We ran r2SCAN+rVV10 on a Cd dopant on a Ge site (Cd_{Ge}) (site 2 of 3) in CaGeO3 wollastonite (1 of 6 replaced) and found that its total magnetization of the cell is 2 μB and its maximum site-projected spin moment is 0.829 μB.
We ran PBEsol on a P dopant on a C site (P_{C}) in C2SiTi in P-4m2, tetragonal (6.25% P substitution) (remark: doubtful) and found that its total magnetization of the cell is 0.459 μB and its maximum site-projected spin moment is 0.039 μB.
We ran r2SCAN+rVV10 on an As dopant on a S site (As_{S}) (next to 1 Hf) in Ba2HfOS3 in Immm, orthorhombic (1 of 15 replaced) and found that its total magnetization of the cell is 1 μB and its maximum site-projected spin moment is 0.514 μB.
When a neutral Cd vacancy (V_{Cd}) (site 2 of 2) in Cd2HgS3 in P63mc, hexagonal (calculated in a cell of 36 atoms) is calculated with vdW-DF-cx (remark: doubtful: the moment doesn't fit the electron count, so bands are partly filled on this k-mesh), the total magnetization of the cell is 0.751 μB and the maximum site-projected spin moment is 0.136 μB.
We ran TM on a H dopant on an O site (H_{O}) in anatase O2Ti (12.5% H substitution) (remark: doubtful: the moment doesn't fit the electron count, so bands are partly filled on this k-mesh) and found that its total magnetization of the cell is 0.588 μB and its maximum site-projected spin moment is 0.240 μB.
We ran AM05+U on a Ti dopant on a Bi site (Ti_{Bi}) in BiLuO3 in Pnma, orthorhombic (25% Ti substitution) and found that its total magnetization of the cell is 1 μB and its maximum site-projected spin moment is 0.443 μB.
When a Cd dopant on an In site (Cd_{In}) (site 2 of 2) in Br6In2KSc in R3, rhombohedral (1 of 6 replaced) is calculated with PBEsol+SOC (remark: doubtful: the moment doesn't fit the electron count, so bands are partly filled on this k-mesh), the total magnetization of the cell is 0.780 μB, the maximum site-projected spin moment is 0.223 μB and the maximum absolute site-resolved orbital moment m_orb is 0.003 μB.
We ran PBEsol+SOC on Pt substituting for V in GdVO4 in I41/amd (1 in 6) (remark: doubtful) and found that its total magnetization of the cell is 42.76 μB, its maximum site-projected spin moment is 6.746 μB and its maximum absolute site-resolved orbital moment m_orb is 0.564 μB.